At the r2SCAN meta-GGA level, α-hafnium oxide phosphate shows a Pugh's ductility index (B/G) of 1.67, a longitudinal acoustic velocity of 5.49 km/s, a v_t of 3.17 km/s, an average sound velocity of 3.51 km/s, a Debye temperature T_D of 444 K and a minimum lattice thermal conductivity of 1.2 W m⁻¹ K⁻¹.